Mg6AgAl (I4/mmm), (100) surface, 11.2 Å film
functional: HSE06
density of states within about 0.2 eV of the Fermi level: 0.358 states/eV per atom

tetragonal Ca₅Pd₄Ag (101) (P4/mmm), 3.4 Å thick layer
functional: r2SCAN+SOC
remark: doubtful
density of states within about 0.2 eV of the Fermi level: 0.510 states/eV per atom

orthorhombic Sc₂SiSe (110) (Cmcm), 7.6 Å thick layer
functional: LDA
density of states within about 0.2 eV of the Fermi level: 0.838 states/eV per atom

CrRh2Co (I4/mmm), (100) surface, 3.7 Å film
functional: PBEsol
remark: doubtful
density of states within about 0.2 eV of the Fermi level: 1.452 states/eV per atom
spin polarisation near the Fermi level: 55.53 %
largest spin moment on one atom: 2.754 μB

hexagonal Y₃IrAu₂In₃ (10-10) (P-62m), 19.8 Å thick layer
functional: r2SCAN
density of states within about 0.2 eV of the Fermi level: 0.693 states/eV per atom

orthorhombic La₃As₂S (010) (Immm), 9.0 Å thick layer
functional: PBEsol
density of states within about 0.2 eV of the Fermi level: 0.290 states/eV per atom

Co2AgAl (P3m1), (11-20) surface, 6.7 Å film
functional: HSE06
density of states within about 0.2 eV of the Fermi level: 0.225 states/eV per atom
spin polarisation near the Fermi level: 2.39 %
largest spin moment on one atom: 2.172 μB

rhombohedral BiAs₃ (R-3m)
functional: HSE06
density of states within about 0.2 eV of the Fermi level: 0.071 states/eV per atom

Sc2W2C3 (C2/m), (110) surface, 9.1 Å film
functional: WC
density of states within about 0.2 eV of the Fermi level: 0.589 states/eV per atom

orthorhombic Ti₂Co₇ (001) (Fmmm), 11.6 Å thick layer
functional: PBEsol
density of states within about 0.2 eV of the Fermi level: 1.283 states/eV per atom
spin polarisation near the Fermi level: -45.70 %
largest spin moment on one atom: 1.568 μB

tetragonal La₂Y₂Ge₂O (100) (I4/mmm), 4.5 Å thick layer
functional: r2SCAN+D3(BJ)-ATM
density of states within about 0.2 eV of the Fermi level: 0.861 states/eV per atom

tetragonal Ag₂Sn (100) (I4/mmm), 9.1 Å thick layer
functional: LDA
density of states within about 0.2 eV of the Fermi level: 0.340 states/eV per atom

SrLaZn2Si2 (P-3m1), (11-20) surface, 6.3 Å film
functional: PBEsol
density of states within about 0.2 eV of the Fermi level: 0.632 states/eV per atom

tetragonal NpOS (100) (P4/nmm), 9.4 Å thick layer
functional: PBEsol+SOC
remark: doubtful: the cells may be in different spin or electronic states, so their differences needn't come from the stated change
density of states within about 0.2 eV of the Fermi level: 1.623 states/eV per atom
largest spin moment on one atom: 2.927 μB
largest orbital moment on one atom, in size: 2.879 μB

BaCd2 (Imma), (110) surface, 6.6 Å film
functional: r2SCAN+rVV10+SOC
density of states within about 0.2 eV of the Fermi level: 0.825 states/eV per atom

Ba3Ga2Si4 (C2/m), (110) surface, 7.9 Å film
functional: r2SCAN+SOC
density of states within about 0.2 eV of the Fermi level: 0.400 states/eV per atom

Ta2RuAl3 (P63/mmc), (10-10) surface, 8.8 Å film
functional: HSE06
density of states within about 0.2 eV of the Fermi level: 0.463 states/eV per atom

cubic MgPd₂Ga (110) (Fm-3m), 6.5 Å thick layer
functional: LDA
density of states within about 0.2 eV of the Fermi level: 0.419 states/eV per atom

rhombohedral Ni₃Ge₂ (0001) (R-3m), 12.2 Å thick layer
functional: HISS
density of states within about 0.2 eV of the Fermi level: 0.379 states/eV per atom

rhombohedral Fe₆Co (11-20) (R-3), 10.5 Å thick layer
functional: PBEsol
density of states within about 0.2 eV of the Fermi level: 0.974 states/eV per atom
spin polarisation near the Fermi level: -6.86 %
largest spin moment on one atom: 2.746 μB

SrCa₄Mg, film with its surfaces parallel to the (110) planes, ca. 8 Å thick, in the ordered crystal's own setting, outermost Ca sites occupied by Ba
functional: HSE06
density of states within about 0.2 eV of the Fermi level: 1.102 states/eV per atom

Sc₂PdSi₂, film with its surfaces parallel to the (100) planes, ca. 13 Å thick, in the ordered crystal's own setting, outermost Sc sites occupied by Lu
functional: MS1
density of states within about 0.2 eV of the Fermi level: 0.538 states/eV per atom

rhombohedral Sc₄IrCu₂Zn (R-3m)
functional: PBEsol
density of states within about 0.2 eV of the Fermi level: 0.685 states/eV per atom
shear modulus (Hill average): 46.41 GPa
Young's modulus (Hill average): 121.9 GPa
elastic constant C11: 180.3 GPa
elastic constant C12: 80.91 GPa
elastic constant C13: 66.27 GPa

trigonal Ti₃VC₂Sb₂ (11-20) (P3m1), 8.0 Å thick layer
functional: TM
density of states within about 0.2 eV of the Fermi level: 0.527 states/eV per atom

orthorhombic MnFe₂Co₂ (Fmmm)
functional: r2SCAN
density of states within about 0.2 eV of the Fermi level: 0.621 states/eV per atom
spin polarisation near the Fermi level: -52.47 %
largest spin moment on one atom: 3.534 μB

tetragonal CaCu₂Zn₂ (100) (I4/mmm), 4.1 Å thick layer
functional: HSEsol
density of states within about 0.2 eV of the Fermi level: 0.341 states/eV per atom

LaScPd2Ga2, (10-10) film, about 12 Å thick, with Al for the outermost Ga
functional: optPBE-vdW
density of states within about 0.2 eV of the Fermi level: 0.775 states/eV per atom

rhombohedral Ti₆GaC (11-20) (R-3), 3.9 Å thick layer
functional: PBEsol
density of states within about 0.2 eV of the Fermi level: 1.235 states/eV per atom

BaMnFeP₂, film with its surfaces parallel to the (100) planes, with a thickness of about 8 Å
functional: r2SCAN
remark: doubtful
density of states within about 0.2 eV of the Fermi level: 0.367 states/eV per atom
spin polarisation near the Fermi level: 21.16 %
largest spin moment on one atom: 3.681 μB

monoclinic Ca₃Zn₂Ge₄ (010) (C2/m), 4.2 Å thick layer
functional: HSE06
density of states within about 0.2 eV of the Fermi level: 0.279 states/eV per atom

La4RuAu (C2/c), (100) surface, 8.3 Å film
functional: r2SCAN+SOC
density of states within about 0.2 eV of the Fermi level: 1.158 states/eV per atom

LaRhSb2, (100) film, about 13 Å thick (on the ordered crystal's own axes), with Ce for the outermost La
functional: PBEsol
density of states within about 0.2 eV of the Fermi level: 1.163 states/eV per atom
spin polarisation near the Fermi level: 38.76 %
largest spin moment on one atom: 0.592 μB